Computed values

Task: estimate the r2SCAN result for diffusion of the pair of substitutional P and a vacancy on Si sites along the (103)[010] symmetric tilt grain boundary in C11b WSi2 (remark: not checked against measurements).
Answer: E_segr vs the same defect in bulk WSi₂ (<0 = bound) -1.24 eV